Computed values

[r2SCAN meta-GGA] GaN, F-P pair (F_N–P_N), charge 0 (remark: such values missed their lab check): initial-state EB(defective) − EB(pristine) for N 1s, averaged over 2 atoms 4.4 Å from the defect center = -0.26 eV, initial-state N 1s BE shift vs. pristine bulk (one atom, 4.5 Å from defect center) = 0.11 eV